| compound | symmetry | case | theory | remark | result |
|---|---|---|---|---|---|
| protonolysis reaction RhCl3 + (CH3)2NNH2 → Rh(CH3N(CH3)NH)Cl2 + HCl in the gas phase | - | - | CCSD(T)//ωB97X-D3(BJ) | the same calculation in ωB97M-V missed its lab check on activation energies; the saddle lies below the separated products; a ground state's spin is unsure; its basis overbinds saddles with such heavy atoms, so the barrier is probably too low | enthalpic barrier at 298 K from infinitely separated reactants along the singlet reaction path -162.4 kJ/mol |
| CH3CH2OH(ads) → CH3CH2O(ads) + H(ads) on MeCp-covered Ir(111) (1.9 MeCp/nm²) | - | slab cell with a surface area of 1.61 nm² | RPBE//rev-vdW-DF2 | the reactant is unbound in this method, so this means little | activation barrier relative to the adsorbed reactant 0.69 eV |
| (101) surface of α-cristobalite SiO2 with 4.9 Q³ silanols/nm² | - | band of the Si-O stretch of O bonded to Ga and Si (one mode per cell) at the reacting site after the step O-SiMe3* + GaMe3 → O-GaMe2* + SiMe4 (earlier: SiMe3(NMe2) binds at O-H and loses NMe2 as HNMe2), 1.6 nm² per periodic cell | r²SCAN+rVV10 | the product may have lower forms | mean length of the bonds involved in the stretch 1.597 Å; interatomic force constant along the bond axis, from the Cartesian Hessian 29.9 eV/Å²; fraction of the band's vibrational character from the assigned motion 80 % |
| product complex for the gas-phase protonolysis reaction IrF6 + CH3CH2OH → Ir(CH3CH2O)F5 + HF | - | multiplicity = 4 | ωB97M-V//ωB97X-D3(BJ) | not checked against measurements; strong spin-orbit coupling is left out | enthalpy minus the summed enthalpies of the isolated reactants, all at 298 K -91.2 kJ/mol |
| reconstructed bare monoclinic HfO2(001) with O then replaced by 2 F at 11.4 per nm² | - | recoil ejection of HfF from the surface, single trajectory, E_recoil = 20.23 eV, HfF with its bridging ligands kicked collectively along the outward normal, 2 Hf–O + 4 Hf–F + 1 F–Hf bonds to the surface, Hf depth 1.22 Å below the top atom, cell area 1.06 nm², 0 K, leaving fragment = kicked atoms + ligands still attached − any lost | r²SCAN molecular dynamics | may be off, as the trajectory didn't conserve energy well | normal kinetic energy of the departing fragment at 131.63 fs 3.23 eV; normal kinetic energy of the departing fragment at 159.53 fs 2.56 eV; normal kinetic energy of the departing fragment at 192.32 fs 2.17 eV; normal kinetic energy of the departing fragment at 231.48 fs 1.48 eV; normal kinetic energy of the departing fragment at 271.25 fs 1.36 eV; normal kinetic energy of the departing fragment at 310.25 fs 1.79 eV |
| reaction Co(tmeda)Cl2* → Co(CH3N(CH2)CH2CH2N(CH3)CH3)Cl2* + H* on Si-terminated CoSi2(111) precovered with 5.4 CH3 per nm² | - | 1.49 nm² cell, tmeda: tetramethylethylenediamine | optB88-vdW//rev-vdW-DF2 | the same calculation in rev-vdW-DF2 missed its lab check on clean surfaces' barriers; the surface itself rearranges | activation barrier relative to the adsorbed reactant 1.37 eV; difference in gas-referenced transition-state energy between the covered and clean surfaces (covered − clean) 0.06 eV |
| supported Au_4 cluster on W(110) with a half-monolayer (2×1) adlayer of O in 3-fold hollows | - | most stable configuration found, no reaction with the surface | r²SCAN+rVV10 | this method missed its lab check; a larger cell may hold a lower, longer shape | cluster binding energy per atom vs. separated adatoms on the surface (positive = bound) -0.01 eV; reaction energy for cluster(N) → cluster(N−1) + isolated adatom, all adsorbed -0.50 eV; E/atom above the bulk metal 0.34 eV; mean adsorption energy per atom relative to free atoms (positive = exothermic) 3.48 eV; ΔE of fission into supported clusters of size 2 and 2 -0.38 eV |
| a Ge vacancy with added 4 H near the interface of pseudomorphic Si0.5Ge0.5 on Si(001) | - | 3.5 Å into the Si0.5Ge0.5 from interface 1 | DFT-HSE06 | one site in one model; shallow levels aren't counted | charge state stable throughout the band gap of Si0.5Ge0.5 0.00 e |
| otherwise uncovered (11-20) surface of InN | - | reaction H2(g) + C2H5* → H* + C2H6(g) (exchange with a surface group; the molecule's H atom bonds to the surface group's C atom, and the rest of the molecule stays on the surface) at a surface In atom, H on an adjacent N, 1.40 nm² surface cell | r²SCAN+rVV10 | not checked against measurements | activation energy with respect to the adsorbed reactant 1.42 eV; E_TS relative to separated reactants 1.28 eV; reverse barrier height with respect to the products in their adsorbed state 1.88 eV; maximum uphill energy along the full pathway through desorption, from any state to any later one 1.42 eV |
| a-Si2N2O surface with 1.7 NH2, 3.4 OH and 3.4 NH per nm², after 6.8 HCl per nm² have adsorbed | - | 1.18 nm² slab cell | r²SCAN+rVV10 | a rebuilt layer, which a real surface needn't reach; one patch of a glass that a learned potential made; the starting surface has a lower form | mean Bader charge per added hydrogen atom bonded to 1 N 0.48 e; average H–N bond length of added H bonded to 1 N 1.036 Å |
| α-Al2O3 | R-3c, no. 167 | Mg-on-Al substitution paired with a Mg-on-Al substitution, lowest-energy configuration for each charge state | DFT-HSE06 | the spin is unsure; the supercell may bias an open shell's anisotropy; it may have changed its form; not checked against measurements | change in defect formation energy at -2% biaxial strain in the (001) plane for charge state +1, with the Fermi level at the VBM 516 meV; change in defect formation energy at +2% biaxial strain in the (001) plane for charge state +1, with the Fermi level at the VBM -535 meV |
| amorphous InGaZnO4 | - | O atom (bonded to 2 In and 1 Ga; 3.11 Å from the defect) at an O vacancy with one H 2.3 Å away (charge +1; as H on metal; the missing O was bonded to 1 In, 1 Ga and 2 Zn; the metals nearest to the vacant site are Ga at 2.0 Å, Zn at 2.2 Å, Zn at 2.4 Å, In at 3.0 Å and Ga at 3.1 Å) | LAK on r²SCAN geometries | such values missed their lab check; a learned potential made the glass | oxygen-17 quadrupolar coupling C_Q 3.68 MHz |